[r2SCAN] Ni at the Σ3(111)[1-10] symmetric tilt CTB of fcc Cu, substituted for Cu, areal solute concentration 3.01 atoms/nm² (remark: the solute's site lies off the boundary plane): minimum Ni-Cu internuclear distance = 2.51 Å, Bader charge on the nickel solute = -0.08 e, change in grain boundary normal expansion with respect to the clean boundary = -0.02 Å